Within RPBE + defect scattering theory, a boron interstitial in elemental ruthenium (space group P63/mmc) is found to have a Δρ_0,avg/c in the dilute limit of 2.72 μΩ cm per at.%.